First-principles data

1. Bi3FeMo2O12 (space group C2/c): r2SCAN+U and HSE06 vibrational frequency with the highest IR intensity 720 cm-1, integrated molar absorption coefficient of the strongest IR band 3346 km/mol, total IR intensity 20812 km/mol, highest longitudinal-optic (LO) polar mode frequency 909 cm-1
2. cubic Ca$_{6}$Sn$_{2}$NF (space group Fm$\bar{3}$m, #225): DFT-r2SCAN vibrational frequency with the highest IR intensity 433 cm-1, integrated molar absorption coefficient of the strongest IR band 3075 km/mol, total IR intensity 6687 km/mol, highest longitudinal-optic (LO) polar mode frequency 452 cm-1
3. orthorhombic MnVO$_{4}$ (space group Imma, #74): r2SCAN+U and HSE06 vibrational frequency with the highest IR intensity 599 cm-1, integrated molar absorption coefficient of the strongest IR band 1660 km/mol, total IR intensity 7895 km/mol, highest longitudinal-optic (LO) polar mode frequency 911 cm-1
4. monoclinic ZrO$_{2}$ (space group P2$_{1}$/c, #14): DFT-r2SCAN vibrational frequency with the highest IR intensity 310 cm-1, integrated molar absorption coefficient of the strongest IR band 813 km/mol, total IR intensity 3783 km/mol, highest longitudinal-optic (LO) polar mode frequency 806 cm-1; vs experimental value: ZrO2 (fluorite, Fm-3m): zone-centre LO phonon 680 cm⁻¹
5. CsAu3S2 (space group P-3m1): r2SCAN+rVV10 and r2SCAN vibrational frequency with the highest IR intensity 307 cm-1, integrated molar absorption coefficient of the strongest IR band 167 km/mol, total IR intensity 263 km/mol, highest longitudinal-optic (LO) polar mode frequency 338 cm-1
6. orthorhombic NbO$_{2}$F (space group Ima2, #46): DFT-r2SCAN vibrational frequency with the highest IR intensity 575 cm-1, integrated molar absorption coefficient of the strongest IR band 2447 km/mol, total IR intensity 8816 km/mol, highest longitudinal-optic (LO) polar mode frequency 1035 cm-1
7. tetragonal Sr$_{2}$YFe$_{3}$O$_{8}$ (space group P4/mmm, #123): r2SCAN+U and HSE06 vibrational frequency with the highest IR intensity 309 cm-1, integrated molar absorption coefficient of the strongest IR band 4148 km/mol, total IR intensity 12409 km/mol, highest longitudinal-optic (LO) polar mode frequency 733 cm-1
8. SrDy2Al2O7 (space group I4/mmm): DFT-r2SCAN vibrational frequency with the highest IR intensity 469 cm-1, integrated molar absorption coefficient of the strongest IR band 2803 km/mol, total IR intensity 9397 km/mol, highest longitudinal-optic (LO) polar mode frequency 807 cm-1
9. triclinic NiCo$_{5}$O$_{12}$ (space group P$\bar{1}$, #2): r2SCAN+U+rVV10 and HSE06 vibrational frequency with the highest IR intensity 596 cm-1, integrated molar absorption coefficient of the strongest IR band 4960 km/mol, total IR intensity 12942 km/mol, highest longitudinal-optic (LO) polar mode frequency 730 cm-1
10. Gd2ReO5 (space group P4/n): r2SCAN and HSE06 vibrational frequency with the highest IR intensity 583 cm-1, integrated molar absorption coefficient of the strongest IR band 1520 km/mol, total IR intensity 7287 km/mol, highest longitudinal-optic (LO) polar mode frequency 777 cm-1
11. Ba2GeS4 (space group Pnma): r2SCAN+rVV10 and r2SCAN vibrational frequency with the highest IR intensity 408 cm-1, integrated molar absorption coefficient of the strongest IR band 445 km/mol, total IR intensity 2352 km/mol, highest longitudinal-optic (LO) polar mode frequency 441 cm-1
12. cubic Co$_{3}$MnTe$_{4}$ (space group P$\bar{4}$3m, #215): r2SCAN+U and PBEsol+U vibrational frequency with the highest IR intensity 192 cm-1, integrated molar absorption coefficient of the strongest IR band 320 km/mol, total IR intensity 626 km/mol, highest longitudinal-optic (LO) polar mode frequency 223 cm-1
13. monoclinic BiAuO$_{2}$ (space group P2$_{1}$/m, #11): DFT-r2SCAN vibrational frequency with the highest IR intensity 235 cm-1, integrated molar absorption coefficient of the strongest IR band 599 km/mol, total IR intensity 2625 km/mol, highest longitudinal-optic (LO) polar mode frequency 648 cm-1
14. Pr2CoTiO6 (space group P21/c): r2SCAN+U and HSE06 vibrational frequency with the highest IR intensity 379 cm-1, integrated molar absorption coefficient of the strongest IR band 1368 km/mol, total IR intensity 11291 km/mol, highest longitudinal-optic (LO) polar mode frequency 681 cm-1
15. cuspidine-type La$_{4}$Ga$_{2}$O$_{9}$: DFT-r2SCAN vibrational frequency with the highest IR intensity 282 cm-1, integrated molar absorption coefficient of the strongest IR band 1389 km/mol, total IR intensity 11562 km/mol, highest longitudinal-optic (LO) polar mode frequency 772 cm-1
16. BiSe2 (space group C2/m): r2SCAN+rVV10 and r2SCAN vibrational frequency with the highest IR intensity 61 cm-1, integrated molar absorption coefficient of the strongest IR band 553 km/mol, total IR intensity 1121 km/mol, highest longitudinal-optic (LO) polar mode frequency 165 cm-1
17. rhombohedral CaBiO$_{3}$ (space group R3, #146): DFT-r2SCAN vibrational frequency with the highest IR intensity 316 cm-1, integrated molar absorption coefficient of the strongest IR band 1231 km/mol, total IR intensity 4810 km/mol, highest longitudinal-optic (LO) polar mode frequency 566 cm-1
18. Sr2CoTaO6 (space group Fm-3m): r2SCAN+U vibrational frequency with the highest IR intensity 600 cm-1, integrated molar absorption coefficient of the strongest IR band 6156 km/mol, total IR intensity 12033 km/mol, highest longitudinal-optic (LO) polar mode frequency 777 cm-1
19. monoclinic BaTi$_{2}$F$_{10}$ (space group C2/c, #15): DFT-r2SCAN vibrational frequency with the highest IR intensity 610 cm-1, integrated molar absorption coefficient of the strongest IR band 1124 km/mol, total IR intensity 5705 km/mol, highest longitudinal-optic (LO) polar mode frequency 740 cm-1
20. tetragonal SrAu$_{2}$S$_{4}$ (space group I4$_{1}$/a, #88): DFT-r2SCAN vibrational frequency with the highest IR intensity 354 cm-1, integrated molar absorption coefficient of the strongest IR band 156 km/mol, total IR intensity 698 km/mol, highest longitudinal-optic (LO) polar mode frequency 360 cm-1
21. rhombohedral BiCr$_{3}$(BO$_{3}$)$_{4}$ (space group R32, #155): r2SCAN+U and HSE06 vibrational frequency with the highest IR intensity 1205 cm-1, integrated molar absorption coefficient of the strongest IR band 7170 km/mol, total IR intensity 21567 km/mol, highest longitudinal-optic (LO) polar mode frequency 1432 cm-1
22. monoclinic VSiO$_{3}$ (space group C2/c, #15): r2SCAN+U and HSE06 vibrational frequency with the highest IR intensity 915 cm-1, integrated molar absorption coefficient of the strongest IR band 611 km/mol, total IR intensity 3449 km/mol, highest longitudinal-optic (LO) polar mode frequency 1130 cm-1
23. rhombohedral Ag$_{3}$Sc$_{3}$ZrS$_{8}$ (space group R$\bar{3}$m, #166): DFT-r2SCAN vibrational frequency with the highest IR intensity 185 cm-1, integrated molar absorption coefficient of the strongest IR band 3919 km/mol, total IR intensity 9690 km/mol, highest longitudinal-optic (LO) polar mode frequency 357 cm-1
24. defect chalcopyrite HgGa$_{2}$Te$_{4}$: r2SCAN+rVV10 and r2SCAN vibrational frequency with the highest IR intensity 194 cm-1, integrated molar absorption coefficient of the strongest IR band 281 km/mol, total IR intensity 1057 km/mol, highest longitudinal-optic (LO) polar mode frequency 225 cm-1
25. hexagonal Rb$_{3}$OI (space group P6$_{3}$/mmc, #194): r2SCAN+rVV10 and r2SCAN vibrational frequency with the highest IR intensity 214 cm-1, integrated molar absorption coefficient of the strongest IR band 612 km/mol, total IR intensity 1198 km/mol, highest longitudinal-optic (LO) polar mode frequency 305 cm-1
26. orthorhombic KCu$_{2}$VSe$_{4}$ (space group Ama2, #40): DFT-r2SCAN vibrational frequency with the highest IR intensity 374 cm-1, integrated molar absorption coefficient of the strongest IR band 155 km/mol, total IR intensity 614 km/mol, highest longitudinal-optic (LO) polar mode frequency 382 cm-1
27. cubic Ca$_{2}$RuH$_{6}$ (space group Fm$\bar{3}$m, #225): DFT-r2SCAN vibrational frequency with the highest IR intensity 1593 cm-1, integrated molar absorption coefficient of the strongest IR band 4115 km/mol, total IR intensity 5319 km/mol, highest longitudinal-optic (LO) polar mode frequency 1647 cm-1
28. tetragonal KMgSb (space group P4/nmm, #129): r2SCAN+rVV10 and r2SCAN vibrational frequency with the highest IR intensity 197 cm-1, integrated molar absorption coefficient of the strongest IR band 422 km/mol, total IR intensity 581 km/mol, highest longitudinal-optic (LO) polar mode frequency 274 cm-1
29. Sr2Ta2O7 (space group Cmcm): DFT-r2SCAN vibrational frequency with the highest IR intensity 183 cm-1, integrated molar absorption coefficient of the strongest IR band 2620 km/mol, total IR intensity 14536 km/mol, highest longitudinal-optic (LO) polar mode frequency 880 cm-1
30. ErAsTe (space group Pnma): DFT-r2SCAN vibrational frequency with the highest IR intensity 131 cm-1, integrated molar absorption coefficient of the strongest IR band 154 km/mol, total IR intensity 497 km/mol, highest longitudinal-optic (LO) polar mode frequency 173 cm-1
31. cubic LiZnSb (space group F$\bar{4}$3m, #216): DFT-r2SCAN vibrational frequency with the highest IR intensity 291 cm-1, integrated molar absorption coefficient of the strongest IR band 597 km/mol, total IR intensity 931 km/mol, highest longitudinal-optic (LO) polar mode frequency 314 cm-1
32. trigonal NiNF (space group P$\bar{3}$m1, #164): r2SCAN+rVV10 and HSE06 vibrational frequency with the highest IR intensity 284 cm-1, integrated molar absorption coefficient of the strongest IR band 216 km/mol, total IR intensity 445 km/mol, highest longitudinal-optic (LO) polar mode frequency 511 cm-1